Computed values

formula & symmetry & theory & Raman shift of the strongest line [cm^-1] & Raman peak area percent (strongest line) & scattering efficiency per unit path length and solid angle of the strongest Raman peak [×10⁻⁹ per cm per sr] & differential Raman cross section per unit volume summed over all lines [×10⁻⁹ per cm per sr] & average high-frequency dielectric constant ε∞ \\
\hline
Bi₂Ge₃O₉ & P6₃/m & r²SCAN & 70 & 25 & 350 & 1400 & 3.73 \\